When La2Rh4GeAs3 (space group P-4m2, tetragonal) is calculated with DFT-r2SCAN, the D(EF) is 0.58 per eV per atom.